First-principles data

PET-MAD-S 1.6 (machine-learned potential) run on Pb4SnS5 [C2/m] finished: bulk modulus = 56 GPa
r2SCAN run on Au2AgPdIn2 [P-4m2, #115] finished: lowest optical phonon at the zone centre (negative if imaginary) = 58.05 cm⁻¹